1. TS2 structure on the Ga–P cleavage pathway of Ga(OH)$_2$(H$_2$O)-PH$_2$ (a molecular model of GaP) reacting with H$_3$PO$_4$ in water, 3 further explicit waters, etchant at 1 mol/L, a path on which the metal first binds the new group; at this point: H transfer: ωB97M-V/SMD//B3LYP-D4 Ga-P Wiberg bond order (bond to the leaving group) 0.77, intrinsic atomic orbital (IAO) charge on the Ga center 1.13 e, net atomic charge of the leaving P from IAO population analysis 0.03 e